DFT results

GeSi3 (Pmn21), (010) slab, film thickness: 7.8 Å, termination: H
functional: PBE
E_vac − E_VBM: 4.8 eV

PbSiGe2 (P3m1), (11-20) surface, 8.3 Å film
functional: PBEsol
E_vac − E_VBM: 4.7 eV

R-Nb2O5 (C2/m), (100) surface, 12.9 Å film
functional: HSE06@PBE
E_vac − E_VBM: 7.0 eV
observed: Nb2O5 (phase not stated): ionisation energy 7.79 eV

KRbBrI (P4/mmm), (110) slab, 7.1 Å thin film
functional: HSE03
E_vac − E_VBM: 6.4 eV

KSbS2 (C2/c), (001) surface, 14.6 Å film
functional: LDA
E_vac − E_VBM: 5.0 eV

CdI2-type MgI2, freestanding sheet, 1 layer thick
functional: PBE+D3(BJ)
E_vac − E_VBM: 6.3 eV

Zn5Se3Te2 (Imm2), (100) slab, 4.1 Å thin film
functional: PBEsol
E_vac − E_VBM: 5.6 eV

zinc-blende InP, (110) slab, 12.6 Å thin film
functional: HSE06@PBE
E_vac − E_VBM: 5.6 eV
observed: ionisation energy 5.68 eV (single crystal, (110) face, photoelectric threshold)

Pb2SeTe (P4mm), (110) slab, 6.3 Å thin film
functional: r²SCAN
E_vac − E_VBM: 4.6 eV

KCNS (Pbcm), (010) surface, 13.1 Å film
functional: r²SCAN+rVV10
E_vac − E_VBM: 6.2 eV

InS (P63/mmc), freestanding sheet, 2-layer
functional: PBEsol+D3(BJ)
E_vac − E_VBM: 6.1 eV

Ge2SeTe (Pmc21), freestanding sheet, 3-layer
functional: optB88-vdW
remark: doubtful: the cells may differ in a second way, such as a distortion that only some of them made, so their differences needn't come from the stated change
E_vac − E_VBM: 4.2 eV

MgZnO2 (P3m1), (11-20) surface, 9.8 Å film
functional: PBE
E_vac − E_VBM: 5.6 eV

GaAl5As6 (P31m), (10-10) slab, 6.1 Å thin film
functional: PBE
E_vac − E_VBM: 5.4 eV

SnO2 (P3221), (0001) slab, 10.4 Å thin film
functional: HSE06
E_vac − E_VBM: 8.5 eV
observed: SnO2 (P42/mnm): ionisation energy 7.9 eV

tetragonal BiOI, freestanding sheet, 1 layer thick
functional: PBE+D3(BJ)
E_vac − E_VBM: 6.3 eV